DFT results

Task: estimate the HISS + one-dimensional multiphonon theory with HSE06 coupling result for titanium on the gallium site in GaAs (gallium arsenide) (net spin 1 μB at charge 0 and 2 μB at charge -1) (remark: such values missed their lab check badly, and real capture can be far faster).
Answer: direct multiphonon capture cross-section at 300 K (electron capture at charge 0) 3.8e-22 cm²

Task: estimate the r2SCAN + one-dimensional multiphonon theory with HSE06 coupling result for vanadium (V, which isn't a vacancy) on Ga's site in InGaZnO4 [P2/m] (with its cations ordered, net spin 0 μB at charge +2 and 1 μB at charge +1) (remark: depends on where the coupling is taken; such values missed their lab check badly, and real capture can be far faster).
Answer: direct multiphonon capture cross-section at 300 K (hole capture at charge +1) 8.3e-21 cm²

Q: What does DD-r2SCAN + one-dimensional multiphonon theory with HSE06 coupling give for rhodium on the hafnium site in monoclinic hafnium oxide (net spin 2 μB at charge +1 and 1 μB at charge 0) (remark: the spin is unsure; the carrier changes its orbital on the way; the host also self-traps holes; from an extrapolated curve; such values missed their lab check badly, and real capture can be far faster)?
A: The direct multiphonon capture cross-section at 300 K (hole capture at charge 0) is 7e-17 cm².

Q: What does HISS + one-dimensional multiphonon theory with HSE06 coupling give for carbon on the silicon site neighboring hydrogen in an interstitial position in beta-silicon nitride (net spin 0 μB at charge +1 and 1 μB at charge 0) (remark: one charge is never the lowest (negative U); one vibration describes it poorly; such values missed their lab check badly, and real capture can be far faster)?
A: The direct multiphonon capture cross-section at 300 K (hole capture at charge 0) is 2.6e-22 cm².